* Hf$_5$Ga$_6$ (Cmmm), neutral hafnium vacancy (V$_{\mathrm{Hf}}$) (site 2 of 3), calculated in a cell of 44 atoms: r²SCAN density of states N(E) averaged over approximately E$_F$ ± 0.4 eV 0.465 states/eV per atom
* RuPN (Pmn21): r²SCAN (remark: doubtful) E$_f$ -0.3 eV atom⁻¹
* θ-aluminum(III) oxide, molybdenum dopant on an aluminum site (Mo$_{\mathrm{Al}}$) (6-fold site), 1 out of 12: GGA-PBEsol total spin moment m$_s$ of the cell 3 Bohr magnetons
* Cs$_2$TeCl$_4$Br$_2$ (I4/mmm), (100) surface, slab thickness = 3.8 Å: HSEsol calculated energy gap 3.5 eV
* rhombohedral barium bismuth oxide, gold dopant on a bismuth site (Au$_{\mathrm{Bi}}$) (site 2 of 2), 1 out of 6: GGA-PBEsol density of states N(E) averaged over approximately E$_F$ ± 0.4 eV 0.069 states/eV per atom
* spinel cadmium indium oxide (Fd-3m): PBEsol+D3 calculated energy gap 1.0 eV
* LuPd$_2$Au$_2$ (C2/m): r²SCAN density of states N(E) averaged over approximately E$_F$ ± 0.4 eV 0.420 states/eV per atom, alloy formation enthalpy from the I4/m parent compounds LuPd$_4$ and LuAu$_4$ -34.16 meV/atom
* PdAg$_4$Zn$_5$ (P4/mmm): r²SCAN cell volume per atom 15 Å^3/atom